Q: What does the study of a defect (r2SCAN+rVV10, against HSE06's band edges, with one trapped carrier's self-interaction removed) give for K at the Cd position in tetragonal CdBe4Te5 (space group I-4m2)?
A: The defect formation energy E_f (EF at midgap, most favorable chemical potentials) is 1.41 eV.

Task: estimate the the study of a defect (r2SCAN+rVV10, against HSE06's band edges) result for Ag on Hg's site in cinnabar (HgS) (space group P3221).
Answer: defect formation energy E_f (EF at midgap, most favorable chemical potentials) 0.37 eV

Task: estimate the the study of a defect (r2SCAN+rVV10, against HSE06's band edges) result for interstitial H in AuOCl (space group R-3).
Answer: defect formation energy E_f (EF at midgap, most favorable chemical potentials) 0.39 eV

Task: estimate the the study of a defect (r2SCAN, against HSE06's band edges, with one trapped carrier's self-interaction removed) result for Sb on Ta's site in K4BaTa6Si4O26 (space group Amm2).
Answer: defect formation energy E_f (EF at midgap, most favorable chemical potentials) 0.02 eV

Task: estimate the the study of a defect (r2SCAN, against HSE06's band edges) result for interstitial H in Ca2Hf3O8 (space group C2/m).
Answer: defect formation energy E_f (EF at midgap, most favorable chemical potentials) 0.43 eV

Task: estimate the the study of a defect (r2SCAN, against HSE06's band edges) result for interstitial Zn in Ga3AlP4 (space group I-42m).
Answer: defect formation energy E_f (EF at midgap, most favorable chemical potentials) 2.67 eV and midgap interstitial formation energy E_form relative to the elemental phase 2.67 eV

Q: What does the study of a defect (r2SCAN, against HSE06's band edges) give for a H interstitial defect in tetragonal Cu2HgSnS4 (space group I-42m)?
A: The defect formation energy E_f (EF at midgap, most favorable chemical potentials) is 1.15 eV.

Task: estimate the the study of a defect (r2SCAN+rVV10, against HSE06's band edges) result for Sb at the Si position in tetragonal ordered CdSn0.5Si0.5As2 (space group I-4).
Answer: defect formation energy E_f (EF at midgap, most favorable chemical potentials) 0.57 eV

Task: estimate the the study of a defect (r2SCAN, against HSE06's band edges) result for a H interstitial defect in orthorhombic lanthanum gallium oxide.
Answer: defect formation energy E_f (EF at midgap, most favorable chemical potentials) 1.37 eV

Task: estimate the the study of a defect (r2SCAN+rVV10, against HSE06's band edges) result for As at the Se position in tetragonal K3NaSn3Se8 (space group P4/nbm).
Answer: defect formation energy E_f (EF at midgap, most favorable chemical potentials) 1.15 eV

Q: What does the study of a defect (r2SCAN+rVV10, against HSE06's band edges) give for P on S's site in MoSeS (space group P-3m1)?
A: The defect formation energy E_f (EF at midgap, most favorable chemical potentials) is 0.66 eV.

Task: estimate the the study of a defect (r2SCAN+rVV10, against HSE06's band edges) result for a Fe interstitial defect in trigonal Bi4GeSe7 (space group P-3m1).
Answer: defect formation energy E_f (EF at midgap, most favorable chemical potentials) 0.62 eV and midgap interstitial formation energy E_form relative to the elemental phase 0.34 eV

Q: What does the study of a defect (r2SCAN+rVV10, against HSE06's band edges) give for a Ni interstitial defect in tetragonal ordered InSb0.5As0.5 (space group P-4m2)?
A: The defect formation energy E_f (EF at midgap, most favorable chemical potentials) is 1.64 eV and the midgap interstitial formation energy E_form relative to the elemental phase is 1.32 eV.

Task: estimate the the study of a defect (r2SCAN, against HSE06's band edges) result for a F interstitial defect in monoclinic Ba2ZnO3 (space group C2/c).
Answer: defect formation energy E_f (EF at midgap, most favorable chemical potentials) 0.62 eV and midgap interstitial formation energy E_form relative to the elemental phase -3.36 eV

Q: What does the study of a defect (r2SCAN, against HSE06's band edges) give for Fe at the Al position in tetragonal Al2SiTe (space group I-42d)?
A: The defect formation energy E_f (EF at midgap, most favorable chemical potentials) is 2.78 eV.

Task: estimate the the study of a defect (r2SCAN, against HSE06's band edges) result for Sb at the Si position in 6H-carborundum.
Answer: defect formation energy E_f (EF at midgap, most favorable chemical potentials) 2.93 eV

Q: What does the study of a defect (r2SCAN+rVV10, against HSE06's band edges) give for Li at the Zn position in monoclinic CdZn2Se3 (space group Cc)?
A: The defect formation energy E_f (EF at midgap, most favorable chemical potentials) is 0.11 eV.

Task: estimate the the study of a defect (r2SCAN, against HSE06's band edges) result for Au on Mg's site in MgB7 (space group Imma).
Answer: defect formation energy E_f (EF at midgap, most favorable chemical potentials) 2.49 eV

Q: What does the study of a defect (r2SCAN, against HSE06's band edges, with one trapped carrier's self-interaction removed) give for Na at the Y position in cubic CaY2O4 (space group Fd-3m)?
A: The defect formation energy E_f (EF at midgap, most favorable chemical potentials) is 0.23 eV.

Q: What does the study of a defect (r2SCAN, against HSE06's band edges) give for Zr at the Ta position in monoclinic Ta3O6N (space group Cm)?
A: The defect formation energy E_f (EF at midgap, most favorable chemical potentials) is 1.86 eV.

Task: estimate the the study of a defect (r2SCAN, against HSE06's band edges) result for a Be interstitial defect in trigonal Ca2MgO3 (space group P-3m1).
Answer: defect formation energy E_f (EF at midgap, most favorable chemical potentials) -0.34 eV and midgap interstitial formation energy E_form relative to the elemental phase -0.41 eV

Q: What does the study of a defect (r2SCAN+rVV10, against HSE06's band edges) give for Mg at the Sb position in rhombohedral diantimony tritelluride (Sb2Te3) (space group R-3m)?
A: The defect formation energy E_f (EF at midgap, most favorable chemical potentials) is -0.20 eV and the E_form (lowest-energy defect site, midgap EF, growth conditions favouring the defect) is -0.20 eV.

Q: What does the study of a defect (r2SCAN, against HSE06's band edges) give for Al at the Si position in β-trisilicon tetranitride (space group P63/m)?
A: The defect formation energy E_f (EF at midgap, most favorable chemical potentials) is -0.02 eV.

Task: estimate the the study of a defect (r2SCAN+rVV10, against HSE06's band edges) result for a C interstitial defect in orthorhombic ordered Sb2Se1.5S1.5 (space group Pmc21).
Answer: defect formation energy E_f (EF at midgap, most favorable chemical potentials) 2.58 eV and midgap interstitial formation energy E_form relative to the elemental phase 2.58 eV